DFT results

formula & space group & system & functional & result \\
\hline
VPt2Se4Te2 & C2/m & S on the Te site, 1 in 6 & r2SCAN+D3(BJ) & DOS within ~0.4 eV of E_F 0.334 states/eV per atom; spin polarisation near the Fermi level 43.88 %; total magnetic moment per cell 3.708 μ_B; highest spin moment of any atom 1.732 μ_B \\
La-Pd-Au-Al compound La2Pd4AuAl3 & P-4m2 & - & r2SCAN & a-axis lattice constant 4.287 angstrom; c-axis lattice parameter 10.87 angstrom \\